DFT results

W₂MoVTe₈ (P3m1), +1.5% biaxial strain in the (0001) plane by MS0 => magnetic moment per atom 0.08 μB per atom